Calculated properties

CaGeO3 (C2/c) was studied in DFT-r2SCAN, where its net moment equals 0.00 μB per atom.

Fe4GeO8 (P-6m2) was studied in r²SCAN+U, where its net moment equals 0.00 μB per atom.